Calculated properties

When a (0001) slab of Ga2CoSe4 (P-3m1) is calculated with r2SCAN+rVV10, the WF is 4.41 eV.
When the (010) surface of CoAl4 (Cmmm) (no spin) is calculated with r2SCAN meta-GGA, the WF is 3.83 eV.
When a (10-10) slab of Ag3Y7 (P6_3mc) is calculated with r2SCAN meta-GGA, the WF is 3.11 eV.
When the (110) surface of Zr4CoAg (P4/mmm) is calculated with r2SCAN meta-GGA, the WF is 3.72 eV.
We ran r2SCAN meta-GGA on the (112) surface of NbGa3 (I4/mmm) and found that its WF is 4.27 eV.
When a (011) slab of NiFe2B (Pnma) is calculated with r2SCAN meta-GGA, the WF is 4.65 eV.
When a (10-12) slab of hexagonal close-packed Ti is calculated with r2SCAN+rVV10, the WF is 3.61 eV. Experimentally, Ti (P63/mmc) has a work function of 4.16 eV (mean of literature values).
We ran r2SCAN meta-GGA on a (211) slab of AuRhNb6 (Pm-3) and found that its WF is 3.98 eV.